DFT results

Task: estimate the GGA-PBE result for Sn2S3Se [Ima2] (-1% biaxial strain in the (001) plane).
Answer: longest center-to-vertex distance in the Sn coordination polyhedron 2.709 Å and ε_zz (z normal to the (001) plane) 0.526 %

Task: estimate the DFT-LDA result for ordered Sn0.5Ge0.25Si0.25 [Pmm2, No. 25] (ε_biax = +1% in the (001) plane).
Answer: longest center-to-vertex distance in the Sn coordination polyhedron 2.743 Å and ε_zz (z normal to the (001) plane) -0.933 %

Q: What does GGA-PBEsol give for Cu2FeSnS4 [Fmm2, No. 42]?
A: The longest center-to-vertex distance in the Sn coordination polyhedron is 2.485 Å.

Q: What does PBE+D3(BJ) give for ordered SnSe0.75S1.25 [Cm, No. 8] (ε_biax = +2.25% in the (001) plane)?
A: The longest center-to-vertex distance in the Sn coordination polyhedron is 2.731 Å and the ε_zz (z normal to the (001) plane) is -2.479 %.

Task: estimate the DFT-LDA result for Ag5NiSn2 [Pmm2, No. 25] (uniaxial strain ε = +2.4% along [001]).
Answer: longest center-to-vertex distance in the Sn coordination polyhedron 3.087 Å and mean transverse strain ε_trans -0.814 %

Task: estimate the GGA-PBEsol result for Ag3Zn3CdSn [Pmm2].
Answer: longest center-to-vertex distance in the Sn coordination polyhedron 3.343 Å

Task: estimate the rVV10 result for ordered SnW0.5Mo0.5S4 [Pmm2, No. 25] (ε_biax = -4.5% in the (100) plane).
Answer: longest center-to-vertex distance in the Sn coordination polyhedron 2.723 Å and ε_zz (z normal to the (100) plane) 2.118 %

Task: estimate the r2SCAN meta-GGA result for ordered PdSn0.5Ge0.5 [Pmn21, No. 31] (uniaxial strain ε = -2% along [100]).
Answer: longest center-to-vertex distance in the Sn coordination polyhedron 3.129 Å and mean transverse strain ε_trans 0.830 %